First-principles data

| Compound | Case | Theory | Remark | Result |
|---|---|---|---|---|
| a-InGaZnO (In:Ga:Zn = 4:1:1) | O atom (bonded to 2 In, 1 Ga and 1 Zn; 3.04 Å from the defect) at an O vacancy with one H 3.6 Å away (charge -1; as H on metal; the missing O was bonded to 2 In, 1 Ga and 1 Zn; the metals nearest to the vacant site are Zn at 1.8 Å, In at 1.8 Å, Zn at 2.5 Å, In at 2.7 Å and In at 3.5 Å) | DFT (r2SCAN) | such values missed their lab check; a learned potential made the glass; it may ionize in a larger cell; metals trap two of the electrons, and in HSE06 such forms are almost never as stable as charge +1 | ¹⁷O quadrupole coupling constant (C_Q) 2.21 MHz; EFG tensor asymmetry 0.77 |
| gallium zinc oxide (amorphous, 1 Ga per 1 Zn) | O atom (bonded to 1 Ga and 2 Zn; 3.85 Å from the defect) at an O vacancy (charge 0; the missing O was bonded to 2 Ga and 1 Zn; nearest metals Ga at 1.4 Å, Zn at 1.9 Å, Ga at 2.0 Å, Ga at 3.3 Å and Ga at 3.4 Å) | DFT (r2SCAN) | such values missed their lab check; a learned potential made the glass | ¹⁷O quadrupole coupling constant (C_Q) 4.98 MHz; EFG tensor asymmetry 0.36 |
| amorphous In-Zn oxide (In:Zn = 5:1) | O atom (bonded to 3 In and 1 Zn; to 3 In without the defect; 2.93 Å from the defect) at interstitial H (charge -1; as a hydroxyl; nearest metals In at 2.6 Å, In at 2.6 Å, In at 2.7 Å, Zn at 2.9 Å and In at 2.9 Å) | HSE06 on r²SCAN geometries | such values missed their lab check; a learned potential made the glass; it may ionize in a larger cell; metals trap two of the electrons, and in HSE06 such forms are almost never as stable as charge +1; includes a lasting rearrangement of the glass | ¹⁷O quadrupole coupling constant (C_Q) -2.21 MHz |
| indium gallium oxide (amorphous, 2 In per 1 Ga) | O atom (of a hydroxyl; neighbours Ga at 1.93 Å (which has 5 O), In at 2.34 Å (6 O), In at 2.40 Å (5 O); H at 0.984 Å; 0.98 Å from the defect) at interstitial H (charge -1; as a hydroxyl; nearest metals Ga at 2.4 Å, In at 2.5 Å, In at 2.7 Å, In at 2.9 Å and In at 3.0 Å) | DFT (r2SCAN) | such values missed their lab check; a learned potential made the glass; the structure isn't a minimum in HSE06; it may ionize in a larger cell; metals trap two of the electrons, and in HSE06 such forms are almost never as stable as charge +1 | ¹⁷O quadrupole coupling constant (C_Q) -5.61 MHz; EFG tensor asymmetry 0.69 |
| indium zinc oxide (amorphous, 1 In per 1 Zn) | O atom (bonded to 3 In and 1 Zn at 2.07 to 2.30 Å), pristine, quenched model 5 | r²SCAN with semicore states | such values missed their lab check; a learned potential made the glass | ¹⁷O quadrupole coupling constant (C_Q) 3.51 MHz |
| amorphous InGaZnO₄ cooled from the melt at 270 K/ps | O atom (bonded to 3 In and 1 Zn; to 4 In and 1 Zn without the defect; 3.03 Å from the defect) at an O vacancy with one H 3.5 Å away (charge -1; as H on metal; the missing O was bonded to 1 In and 3 Zn; the metals nearest to the vacant site are In at 1.6 Å, In at 1.8 Å, Zn at 2.0 Å, Zn at 3.6 Å and In at 3.9 Å) | DFT (r2SCAN) | such values missed their lab check; a learned potential made the glass; metals trap two of the electrons, and in HSE06 such forms are almost never as stable as charge +1; includes a lasting rearrangement of the glass | ¹⁷O quadrupole coupling constant (C_Q) 3.95 MHz; EFG tensor asymmetry 0.78 |
| amorphous In-Ga oxide (In:Ga = 1:2) | O atom (bonded to 1 In and 2 Ga at 1.83 to 2.31 Å), defect-free, quenched sample 6 | r²SCAN with semicore states | such values missed their lab check; a learned potential made the glass | ¹⁷O quadrupole coupling constant (C_Q) 4.82 MHz |
| a-InGaZnO (In:Ga:Zn = 3:2:1) | O atom (bonded to 1 In and 3 Zn at 1.93 to 2.08 Å), pristine, quenched model 3 | r²SCAN with semicore states | such values missed their lab check; a learned potential made the glass; the sign means little, as η is near 1 | ¹⁷O quadrupole coupling constant (C_Q) 2.50 MHz |